Q: What does DFT (PBEsol) give for P substituting for Cu at the Σ5 (310)[001] symmetric tilt grain boundary in θ-CuAl2 (1.1 solute atoms per nm²) (remark: not checked against measurements; may include another fault beside the boundary)?
A: The lowest segregation energy relative to the same kind of site in bulk CuAl2 (negative if bound) is -0.33 eV.